Calculated properties

At the r²SCAN level, YScPt₂Ga₄ (space group Amm2) (remark: metallic, and in good metals electrons carry most of the heat) shows a bulk modulus divided by modulus of rigidity of 2.05, a longitudinal acoustic velocity of 4.63 km s⁻¹, a transverse speed of sound of 2.52 km s⁻¹, a mean sound velocity v_m of 2.81 km s⁻¹, a Debye temperature θ_D of 322 K and a minimal lattice thermal conductivity (k_min) of 0.79 W/(m·K).